Computed values

Within B2GP-PLYP-D3(BJ)//ωB97X-D3(BJ), the gas-phase dissociative electron attachment e⁻ + NEt3 → NEt2⁻ + C2H5 (parent molecule: triethylamine) (remark: not checked against measurements) is found to have a thermochemical threshold energy at 0 K of 2.38 eV.
The reaction Hf-O + NH3 → Hf-NH2 + H-O of one molecule with one Hf-O bond in amorphous HfO₂ network (at one 1.92 Å bond picked for a low transition state and for a low product, with the attacked Hf bonded to 7 O, and the leaving O to 2 Hf at an angle of 113° to the bond) was studied in r2SCAN+rVV10 (remark: a learned potential made the glass; other bonds change too; the attacked bond doesn't fully break), where its zero-point correction to the transition-state energy (relative to the free gas and the empty glass) equals 0.03 eV and its zero-point correction to the reaction energy (from the free gas and the empty glass) equals 0.13 eV.
Within DFT-PBEsol, wurtzite GaN with Si on 12.5% of the cation sites and compensating vacancies on 4.17% of the cation sites (stress-free, one quasi-random Ga40Si6N48 cell) (remark: not checked against measurements) is found to have a static permittivity perpendicular to c (at fixed strain) of 10.11 and a static permittivity along c (at fixed strain) of 11.18.
O vacancy in the vicinity of the a-In₃GaZn₂O₈/a-HfO₂ interface (5.5 Å into the amorphous In3GaZn2O8 from interface 2, at a site bonded to 1 Ga + 1 In + 1 Zn) was studied in hybrid DFT (HSE06) (remark: one site in one model; a nearby site is lower; a lower state of another sort isn't counted; not converged with the cell's size; a lower structure may be missing; this method missed its lab check), where its effective correlation energy U (charge +1) equals -0.57 eV.